- zinc tin oxide ZnSn3O4 in #99, at 1 gigapascals: DFT-LDA volume 15.9 Å³ per atom